At the rev-vdW-DF2 level, a neutral Ge monovacancy (site 4 of 10) in Ge10Si5C [P1, #1] (32-atom cell, from the pure elements) (remark: doubtful: it includes the strain energy of another functional's geometry) shows a formation energy E_f of 2.03 eV.